Computed values

delafossite CuInO2 (R-3m), Al substituting for In, 1 in 7; DFT-LDA (remark: doubtful: it includes the strain energy of another functional's geometry); substitution energy: -3.67 eV
In3PdPt12 (P4/mmm, tetragonal), substitutional Mg impurity at the In site (site 1 of 2), site fraction 1/6; r2SCAN meta-GGA; substitution energy: -0.75 eV
AlNi4La2P3 (P-4m2, tetragonal), substitutional Zn impurity at the Al site, site fraction 1/4; r²SCAN+rVV10+SOC; substitution energy: 0.46 eV
Sn2AlLa9 (P4/mmm, tetragonal), substitutional Bi impurity at the Sn site, site fraction 1/4; MS-B86bl (remark: doubtful: it includes the strain energy of another functional's geometry); substitution energy: -0.11 eV
MgP4 (P-1, triclinic), substitutional As impurity at the P site (4-fold site), site fraction 1/24; r²SCAN+rVV10 (remark: doubtful: it includes the strain energy of another functional's geometry); substitution energy: 0.24 eV
AlWO4 (C2/m, monoclinic), substitutional Hf impurity at the W site, site fraction 1/8; DFT (PBEsol); substitution energy: -3.17 eV
2H-WS2 (P63/mmc), Y substituting for W, 1 in 8; MACE-MPA-0+D3(BJ) (machine-learned potential); substitution energy: 0.49 eV
RhCuSiS4 (Imma, orthorhombic), substitutional Ir impurity at the Rh site, site fraction 1/4; DFT (PBEsol); substitution energy: 0.27 eV
luzonite (Cu3AsS4), substitutional Cd impurity at the As site, site fraction 1/4; HSE06 hybrid DFT; substitution energy: 1.37 eV
Mo2WNbTe8 (Pm, monoclinic), substitutional Se impurity at the Te site (site 7 of 8), site fraction 1/32; r²SCAN+D3(BJ); substitution energy: -0.39 eV
Zr4CN3 (P4/mmm, tetragonal), substitutional B impurity at the C site, site fraction 1/4; SOGGA11; substitution energy: 1.27 eV
A15 Cr3Si, substitutional Na impurity at the Cr site, site fraction 1/24; r²SCAN+rVV10 (remark: doubtful); substitution energy: 4.34 eV
NbHf2S3Te3 (P3m1, trigonal), substitutional Bi impurity at the Te site (site 2 of 3), site fraction 1/12; PET-OMAD-S (machine-learned potential) (remark: doubtful: it includes the strain energy of another functional's geometry); substitution energy: 1.22 eV
Rb2NaAsF6 (Fm-3m), Cd substituting for Na, 1 in 4; PET-OMat-S (machine-learned potential); substitution energy: 3.30 eV
Sc5TeSe5 (P-1, triclinic), substitutional Br impurity at the Se site (site 3 of 3), site fraction 1/15; HSE06 hybrid DFT; substitution energy: 1.06 eV
Sc2ZrAl6 (P6/mmm), Hf substituting for Zr, 1 in 6; r²SCAN+SOC; substitution energy: 0.33 eV
Zr3IrRhAuZn3 (P3), Ag substituting for Ir, 1 in 6; PET-OMat-S (machine-learned potential); substitution energy: 1.63 eV
V2NiSe6 (C2/m, monoclinic), substitutional As impurity at the Se site (site 2 of 3), site fraction 1/18; r²SCAN+D3(BJ); substitution energy: 1.15 eV
Ga4AuPd3Ca2 (C222, orthorhombic), substitutional Zn impurity at the Ga site (site 2 of 3), site fraction 1/12; r2SCAN meta-GGA; substitution energy: 0.32 eV
Co9WNbTa (C2, monoclinic), substitutional Ti impurity at the Nb site, site fraction 1/4; PET-OMat-S (machine-learned potential); substitution energy: -0.54 eV
ZnNi4Y2Ge3 (C222, orthorhombic), substitutional Cu impurity at the Ni site (site 2 of 3), site fraction 1/12; r²SCAN+rVV10 (remark: doubtful: it includes the strain energy of another functional's geometry); substitution energy: 0.35 eV
Sn3Sc5 (P63/mcm, hexagonal), substitutional Ge impurity at the Sn site, site fraction 1/12; r2SCAN meta-GGA; substitution energy: -0.27 eV
NaCr3O8 (C2/m), N substituting for O (site 3 of 3), 1 in 24; DFT (PBEsol); substitution energy: 3.63 eV
AlLuO3 (Imma, orthorhombic), substitutional In impurity at the Al site, site fraction 1/8; HSE06 hybrid DFT (remark: doubtful: it includes the strain energy of another functional's geometry); substitution energy: 5.55 eV